Simulation summary

compound  space group  case  method  remark  result  expt.
Au8Ga3Sn2  C2/m  -  BEEF-vdW  -  DOS within ~0.4 eV of EF 0.318 states/eV per atom  -
Ti2MoCu  Fm-3m  -  PBEsol  -  B0 170 GPa  -
Au2SnSb2  R-3m  (10-11) surface plane, t_film = 10.6 Å  HSE06  doubtful: it includes the strain energy of another functional's geometry  surface energy 0.6 J/m^2  -
CdPbS2  P4/mmm  -  r²SCAN+rVV10  -  calculated energy band gap 0.0 eV  -
SrSnGe  P3m1  Bi_Sn, substitution level 1/9  AM05  -  calculated highest occupied to lowest unoccupied eigenvalue gap 0.000 eV  -
α-V2O5  Pmmn  Fe_V, substitution level 1/8  HSE06  -  calculated maximum bandgap in the neighbourhood of the Fermi energy 2.571 eV; calculated highest occupied to lowest unoccupied eigenvalue gap 2.571 eV; total spin moment per cell 3 μ_B; largest atomic spin magnetic moment 2.090 μ_B  undoped V2O5 (Pmmn): band gap 2.3 eV
AgBC4N4  P-43m  Al_N, substitution level 1/16  LDA  -  total spin moment per cell 2 μ_B; largest atomic spin magnetic moment 1.627 μ_B  -
Cu3ZnAl2  Imma  neutral Zn_Cu (14-fold site), 24-atom supercell  r²SCAN+D3(BJ)  -  DOS within ~0.4 eV of EF 0.192 states/eV per atom  -